Calculated properties

| Crystal | Functional | Remark | Result |
|---|---|---|---|
| junction between Zn0.125Cd0.875S0.875Te0.125 and InAsP (87.5% P), coherently strained to (110)-oriented InP | HSE06 with spin–orbit coupling | - | VBO (Zn0.125Cd0.875S0.875Te0.125 relative to InAs0.125P0.875) -0.571 eV; computed energy gap of Zn0.125Cd0.875S0.875Te0.125 1.690 eV; computed energy gap of InAs0.125P0.875 1.244 eV |
| junction between β-(Al0.625Ga0.375)2O3 and β-(Al0.25Ga0.75)2O3, coherently strained to (010)-oriented β-(Al0.625Ga0.375)2O3 | a dielectric-dependent hybrid with spin–orbit coupling | this method failed a lab check: barrier for holes | VBO (β-(Al0.625Ga0.375)2O3 relative to β-(Al0.25Ga0.75)2O3) -0.153 eV |
| junction between La0.5Bi0.5Al0.5Sc0.5O3 and KNbO3, coherently strained to (001)-oriented KNbO3 | a dielectric-dependent hybrid with spin–orbit coupling | - | VBO (La0.5Bi0.5Al0.5Sc0.5O3 relative to KNbO3) 0.548 eV; computed energy gap of La0.5Bi0.5Al0.5Sc0.5O3 3.943 eV; computed energy gap of KNbO3 2.889 eV |
| junction between β-Al1.25In0.25Ga0.5O3 and β-Ga2O3, coherently strained to (001)-oriented β-Ga2O3 | a dielectric-dependent hybrid with spin–orbit coupling | this method failed a lab check: barrier for holes | VBO (β-Al1.25In0.25Ga0.5O3 relative to β-Ga2O3) -0.231 eV |
| BaSnO3/SrHfO3 on LaInO3(001) | a dielectric-dependent hybrid with spin–orbit coupling | - | VBO (BaSnO3 relative to SrHfO3) -0.033 eV; computed energy gap of BaSnO3 3.041 eV; computed energy gap of SrHfO3 6.386 eV |
| junction between Ca0.5Pb0.5HfO3 and Ba0.5Sr0.5TiO3, coherently strained to (001)-oriented Ca0.5Pb0.5HfO3 | a dielectric-dependent hybrid with spin–orbit coupling | - | VBO (Ca0.5Pb0.5HfO3 relative to Ba0.5Sr0.5TiO3) 0.591 eV; computed energy gap of Ca0.5Pb0.5HfO3 4.387 eV; computed energy gap of Ba0.5Sr0.5TiO3 3.135 eV |
| junction between GaSb and Hg0.1875Cd0.8125S0.75Te0.25, coherently strained to (110)-oriented GaSb | HSE06 with spin–orbit coupling | - | VBO (GaSb relative to Hg0.1875Cd0.8125S0.75Te0.25) 1.248 eV; computed energy gap of GaSb 0.593 eV; computed energy gap of Hg0.1875Cd0.8125S0.75Te0.25 1.065 eV |
| junction between SrHf0.75Ti0.25O3 and CaZrO3, coherently strained to (001)-oriented KTaO3 | a dielectric-dependent hybrid with spin–orbit coupling | - | VBO (SrHf0.75Ti0.25O3 relative to CaZrO3) 0.154 eV; computed energy gap of SrHf0.75Ti0.25O3 4.924 eV; computed energy gap of CaZrO3 6.178 eV |
| junction between InGaAs (31.25% In) and InGaAs (50% In), coherently strained to (001)-oriented InP | HSE06 with spin–orbit coupling | - | VBO (In0.3125Ga0.6875As relative to In0.5Ga0.5As) 0.070 eV; computed energy gap of In0.3125Ga0.6875As 0.589 eV; computed energy gap of In0.5Ga0.5As 0.652 eV |
| GaN/Al0.375Ga0.625N on Al0.375Ga0.625N(0001) | HSE06 with spin–orbit coupling | this method failed a lab check: barrier for holes | VBO (GaN relative to Al0.375Ga0.625N) 0.328 eV |
| junction between β-(In0.25Ga0.75)2O3 and β-(In0.125Ga0.875)2O3, coherently strained to (010)-oriented β-(In0.25Ga0.75)2O3 | a dielectric-dependent hybrid with spin–orbit coupling | this method failed a lab check: barrier for holes | VBO (β-(In0.25Ga0.75)2O3 relative to β-(In0.125Ga0.875)2O3) 0.016 eV |
| junction between La0.5Bi0.5Al0.5Sc0.5O3 and SrTiO3, coherently strained to (001)-oriented La0.5Bi0.5Al0.5Sc0.5O3 | a dielectric-dependent hybrid with spin–orbit coupling | - | VBO (La0.5Bi0.5Al0.5Sc0.5O3 relative to SrTiO3) 0.468 eV; computed energy gap of La0.5Bi0.5Al0.5Sc0.5O3 3.711 eV; computed energy gap of SrTiO3 3.442 eV |